Simulation summary

| Crystal | Symmetry | Case | measured | Theory | Result |
|---|---|---|---|---|---|
| Li4FeO5 | I4/m | - | - | DFT-r2SCAN | mass density 3.33 g/cm3; cohesive energy Ec 4.18 eV atom⁻¹ |
| LiSrSb | Pnma | - | - | DFT-r2SCAN | mass density 4.35 g/cm3; decomposition energy (negative if stable) -79 meV per atom; cohesive energy Ec 3.11 eV atom⁻¹ |
| lithium copper oxide LiCuO₂ | C2/m, No. 12 | no spin | - | r2SCAN+U | mass density 4.58 g/cm3 |
| Sr2PbO3 | Cm | - | - | DFT-r2SCAN | mass density 6.81 g/cm3; decomposition energy (negative if stable) 30 meV per atom; cohesive energy Ec 4.86 eV atom⁻¹ |
| α-Bi2O2(SeO3) | Aem2 | - | - | DFT-r2SCAN | mass density 7.40 g/cm3; decomposition energy (negative if stable) -53 meV per atom; cohesive energy Ec 3.86 eV atom⁻¹ |
| potassium bromide KBr | P6₃/mmc, No. 194 | no spin | KBr (NaCl type, Fm-3m): cohesive energy = 3.08 eV per atom; KBr (rocksalt, Fm-3m): density = 2.75 g/cm³ | DFT-r2SCAN | mass density 2.20 g/cm3; cohesive energy Ec 3.01 eV atom⁻¹ |
| β-CuI | P3̄m1, No. 164 | - | CuI (F-43m): density = 5.63 g/cm³ (298 K) | optB86b-vdW | mass density 5.99 g/cm3; decomposition energy (negative if stable) 19 meV per atom |
| Re₂Sb₄O₁₃ | P1̄, No. 2 | - | - | r2SCAN+rVV10 | mass density 6.00 g/cm3; decomposition energy (negative if stable) 41 meV per atom; cohesive energy Ec 4.97 eV atom⁻¹ |
| bismuth aluminum oxide Bi₂Al₄O₉ | Pbam, No. 55 | - | density = 6.12 g/cm³ | DFT-r2SCAN | mass density 6.21 g/cm3; decomposition energy (negative if stable) -28 meV per atom; cohesive energy Ec 5.63 eV atom⁻¹ |
| lithium bismuth chloride LiBiCl₄ | P2/c, No. 13 | - | - | r2SCAN+rVV10 | mass density 4.00 g/cm3; decomposition energy (negative if stable) 11 meV per atom; cohesive energy Ec 3.08 eV atom⁻¹ |
| AgVS2 | P-6m2 | - | - | DFT-r2SCAN | mass density 5.30 g/cm3; cohesive energy Ec 4.18 eV atom⁻¹ |
| CsCl-type RhFe | - | - | - | DFT-PBEsol | mass density 10.29 g/cm3; total density of states (TDOS) at EF 0.35 per eV per atom |
| strontium palladium phosphide Sr₂Pd₄P₃ | I4̄m2, No. 119 | - | - | DFT-r2SCAN | mass density 6.72 g/cm3; decomposition energy (negative if stable) -14 meV per atom; cohesive energy Ec 4.32 eV atom⁻¹; total density of states (TDOS) at EF 0.36 per eV per atom |
| InSr₃GeN₂ | P2₁/m, No. 11 | - | - | r2SCAN+rVV10 | mass density 4.82 g/cm3; decomposition energy (negative if stable) 36 meV per atom; cohesive energy Ec 3.93 eV atom⁻¹; total density of states (TDOS) at EF 0.29 per eV per atom |
| intermetallic Li₂PtAl | F4̄3m, No. 216 | - | - | DFT-r2SCAN | mass density 7.21 g/cm3; decomposition energy (negative if stable) -18 meV per atom; cohesive energy Ec 3.83 eV atom⁻¹; total density of states (TDOS) at EF 0.33 per eV per atom |
| zinc tungsten oxide ZnWO₄ | P2/c, No. 13 | - | density = 7.87 g/cm³ | r2SCAN+rVV10 | mass density 8.00 g/cm3; decomposition energy (negative if stable) -74 meV per atom; cohesive energy Ec 5.76 eV atom⁻¹ |
| Li3N-type Na₃N | - | - | - | DFT-r2SCAN | mass density 1.73 g/cm3; decomposition energy (negative if stable) 262 meV per atom; cohesive energy Ec 1.80 eV atom⁻¹; total density of states (TDOS) at EF 0.05 per eV per atom |
| magnesium platinum silicide Mg₂PtSi | P6₃/mmc, No. 194 | - | - | DFT-r2SCAN | mass density 6.72 g/cm3; decomposition energy (negative if stable) -17 meV per atom; cohesive energy Ec 4.11 eV atom⁻¹; total density of states (TDOS) at EF 0.21 per eV per atom |
| Zr2Tc | I4/mmm | - | - | DFT-r2SCAN | mass density 7.84 g/cm3; decomposition energy (negative if stable) 16 meV per atom; cohesive energy Ec 6.17 eV atom⁻¹; total density of states (TDOS) at EF 0.59 per eV per atom |
| strontium platinum carbide SrPtC₃ | P6/mmm, No. 191 | - | - | DFT-r2SCAN | mass density 7.03 g/cm3; cohesive energy Ec 6.44 eV atom⁻¹; total density of states (TDOS) at EF 0.297 per eV per atom |
| NO₂ClF₄ | C2/m, No. 12 | - | - | r2SCAN+D4 | mass density 2.39 g/cm3; decomposition energy (negative if stable) 8 meV per atom |
| BaPo₂ | P4₂/mnm, No. 136 | - | - | rev-vdW-DF2 | mass density 6.11 g/cm3; total density of states (TDOS) at EF 1.189 per eV per atom |
| sodium yttrium sulfide NaYS₄ | P4/nbm, No. 125 | - | - | DFT-r2SCAN | mass density 3.20 g/cm3; cohesive energy Ec 4.21 eV atom⁻¹ |
| Ir₅Mg₂SiB₂ | P4/mbm, No. 127 | - | - | DFT-r2SCAN | mass density 13.95 g/cm3; decomposition energy (negative if stable) -87 meV per atom; cohesive energy Ec 6.26 eV atom⁻¹; total density of states (TDOS) at EF 0.12 per eV per atom |
| SnO | Cmce | - | SnO (P4/nmm): density = 6.45 g/cm³ (given as specific gravity), cohesive energy = 833 kJ/mol (heats of formation) | r2SCAN+rVV10 | mass density 6.33 g/cm3; decomposition energy (negative if stable) 191 meV per atom; cohesive energy Ec 4.43 eV atom⁻¹ |
| full-Heusler SnPd₂Lu | - | - | - | DFT-r2SCAN | mass density 11.36 g/cm3; cohesive energy Ec 4.84 eV atom⁻¹; total density of states (TDOS) at EF 0.398 per eV per atom |
| Pb₂SeBr₂ | P3̄m1, No. 164 | - | - | r2SCAN+rVV10 | mass density 6.66 g/cm3; decomposition energy (negative if stable) 33 meV per atom; cohesive energy Ec 3.24 eV atom⁻¹ |
| InC₂N₃ | Pm, No. 6 | - | - | optB86b-vdW | mass density 3.02 g/cm3; decomposition energy (negative if stable) 331 meV per atom |
| lanthanum copper oxide LaCu₆O | Cmcm, No. 63 | - | - | r2SCAN+rVV10 | mass density 7.72 g/cm3; decomposition energy (negative if stable) 139 meV per atom; cohesive energy Ec 4.66 eV atom⁻¹; total density of states (TDOS) at EF 0.27 per eV per atom |
| lanthanum iridium hydride LaIrH₂ | Cmcm, No. 63 | - | - | DFT-r2SCAN | mass density 9.83 g/cm3; decomposition energy (negative if stable) 15 meV per atom; cohesive energy Ec 4.64 eV atom⁻¹; total density of states (TDOS) at EF 0.14 per eV per atom |
| beryllium antimonide BeSb₂ | P4̄m2, No. 115 | - | - | r2SCAN+rVV10 | mass density 5.98 g/cm3; decomposition energy (negative if stable) 434 meV per atom; cohesive energy Ec 2.72 eV atom⁻¹; total density of states (TDOS) at EF 0.54 per eV per atom |
| Sr2AsI | R-3m | - | - | r2SCAN+rVV10 | mass density 4.42 g/cm3; decomposition energy (negative if stable) -57 meV per atom; cohesive energy Ec 3.81 eV atom⁻¹ |